Simulation summary

monoclinic hafnium oxide (P2₁/c), Ba–N complex (Ba_Hf–N_O), charge +2, spin 1/2, on the O site with 3 Hf at a mean 2.08 Å, about C1 symmetry, nucleus: O with 3 Hf at 2.06 to 2.10 Å, 2.53 Å from the atom with the most spin | r²SCAN on HSE06 geometries (remark: in a test radical the isotropic part was over 25% off the all-electron value) | isotropic hyperfine interaction with the oxygen-17 nucleus: -7.36 MHz | ¹⁷O dipolar hyperfine coupling T (A∥ = a_iso + 2T): -4.81 MHz